{"compound": "Mg2HfZrRh2Ga2", "space_group": "Fmm2", "method": "r2SCAN+rVV10", "remark": "doubtful: it includes the strain energy of another functional's geometry", "ΔE_f [eV/atom]": -0.55}